Simulation summary

Crystal; Symmetry; Method; Result
Br4 Cs2 I2 Re1; I4/mmm; r2SCAN+rVV10; sizes of spin moments (with spin-orbit coupling, Re) 1.92 μB
Cr2 Pu1 S6 Tl3; C2/m; DFT (r2SCAN); "sizes of spin moments (with spin-orbit coupling, Cr) 2.87 μB; sizes of spin moments (with spin-orbit coupling, Pu) 4.38 μB; net spin moment (with spin-orbit coupling) 10.82 μB per formula unit"
Co4 Hf1 Mn1; F-43m; DFT (r2SCAN); "sizes of spin moments (with spin-orbit coupling, Hf) 0.34 μB; sizes of spin moments (with spin-orbit coupling, Mn) 3.76 μB; sizes of spin moments (with spin-orbit coupling, Co) 1.72 μB; net spin moment (with spin-orbit coupling) 9.52 μB per formula unit"
Ni2Fe3P6TeO24; R3; r2SCAN+U; "sizes of spin moments (with spin-orbit coupling, Ni) 1.76 μB; sizes of spin moments (with spin-orbit coupling, Fe) 4.02 μB"